DFT results

[GGA-PBEsol] YCo2AlC (Cmcm), (100) surface, 5.7 Å film: density of states within about 0.2 eV of the Fermi energy = 0.775 states/eV per atom
[WC] (110) tetragonal Mo1 N1 Ti1 surface (I4_1md), 7.4 Å slab: E_surf = 3.10 J m-2
[HSE12] (010) monoclinic Al3 As4 In2 P1 surface (Cm), 6.1 Å slab: ionization energy = 5.83 eV
[rVV10] Pt4SSe6Te (Cm), neutral Pt vacancy (site 3 of 4), 24-atom cell, from the pure elements: defect formation enthalpy ΔHf = 2.54 eV
[HSE06 hybrid DFT] rhombohedral Al2 Ga1 In1 O6 (R3m): calculated widest gap in the density of states around EF = 4.119 eV, calculated E_LUMO − E_HOMO = 4.119 eV
[optB88-vdW] NbPd2 (I4/mmm), (110) surface, 11.8 Å film: E_vac − EF = 4.96 eV
[SOGGA] trigonal Al1 Co2 Si2 (P-3m1), aluminum-site arsenic (AsAl), substituted fraction x = 1/6: density of states within about 0.4 eV of the Fermi energy = 0.275 states/eV per atom
[r2SCAN meta-GGA] tetragonal C8 Mo1 Si7 (I-4m2), silicon-site antimony (SbSi) (site 1 of 2), substituted fraction x = 1/14: lattice constant a = 6.319 Å, unit-cell parameter c = 8.922 Å, mean distance between the dopant and its 4 nearest neighbours = 2.091 Å, relative change in volume per atom = 2.732 %
[LDA (VWN)] hexagonal C5 Ta2 W3 (P-6m2): density of states within about 0.4 eV of the Fermi energy = 0.421 states/eV per atom
[r2SCAN+D3(BJ)] spinel SnGe2N4, neutral tin vacancy (VSn), vs. pure elements, 28 atoms/cell: defect formation enthalpy ΔHf = 8.06 eV
[HSE06 hybrid DFT] (100) orthorhombic Ba3 Ge2 In2 surface (Immm), 8.9 Å slab (remark: doubtful: it includes the strain energy of another functional's geometry): E_surf = 0.68 J m-2
[HSE06 hybrid DFT] tetragonal Al8 Ni1 (I4/mmm), neutral aluminum vacancy (VAl) (next to 11 Al and 1 Ni), 27-atom host supercell, Ni-rich regime (remark: doubtful: it includes the strain energy of another functional's geometry): defect formation enthalpy ΔHf = 0.71 eV
[MS0] hexagonal O11 Sr1 Ta4 (P6_322), tantalum-site molybdenum (MoTa) (site 2 of 2), substituted fraction x = 1/8 (remark: doubtful: it includes the strain energy of another functional's geometry): substitution energy E_sub = 3.62 eV
[r2SCAN meta-GGA] tetragonal Cu1 Nb5 (P4/mmm): density of states within about 0.2 eV of the Fermi energy = 0.959 states/eV per atom
[HSE06 hybrid DFT] ZnBF5 (C2/c): calculated widest gap in the density of states around EF = 7.848 eV, calculated E_LUMO − E_HOMO = 7.848 eV
[mBEEF] monoclinic Cu2 In2 S3 Te1 (C2), copper-site silver (AgCu), substituted fraction x = 1/8 (remark: doubtful: it includes the strain energy of another functional's geometry): substitution energy E_sub = 0.14 eV
[MACE-MPA-0+D3(BJ) (machine-learned potential)] tetragonal Al5 N1 P4 (I-4): ΔHf = -0.70 eV atom⁻¹
[GGA-PBEsol] Co2 Hf2 Zn1, film, in (010) orientation,, ~10 Å thick, indexed on the ordered crystal's axes, outermost Co replaced by Ni: calculated band gap = 0.00 eV
[GAM] (001) orthorhombic In1 La1 Zn2 surface (Pmma), 15.3 Å slab (remark: doubtful: it includes the strain energy of another functional's geometry): E_surf = 0.64 J m-2
[HSE06 hybrid DFT] trigonal Al1 Ge1 La1 Pb1 (P3m1): density of states within about 0.4 eV of the Fermi energy = 0.384 states/eV per atom, largest normal-mode wavenumber at the simulation cell's Brillouin-zone center = 290.4 cm-1, alloy formation enthalpy from the P-3m1 parent compounds LaAlGe2 and LaAlPb2 = 61.70 meV/atom
[optB88-vdW] tetragonal Ge1 Hf1 Y1 (P4/nmm), hafnium-site zirconium (ZrHf), substituted fraction x = 1/8 (remark: doubtful: it includes the strain energy of another functional's geometry): substitution energy E_sub = -0.12 eV
[r2SCAN meta-GGA] cubic Cu7 Rh1 (Fm-3m), neutral carbon interstitial (C_i), simulation box of 32 atoms: density of states within about 0.4 eV of the Fermi energy = 0.358 states/eV per atom
[MS-B86bl] (101) tetragonal Ga1 Mg4 Sn5 surface (P4/mmm), 9.9 Å slab (remark: doubtful): density of states within about 0.2 eV of the Fermi energy = 0.450 states/eV per atom
[r2SCAN meta-GGA] orthorhombic copper germanium sulfide (Cu2GeS3) (Imm2), sulfur-site chlorine (ClS) (next to 3 Cu and 1 Ge), substituted fraction x = 1/15: substitution energy E_sub = 0.45 eV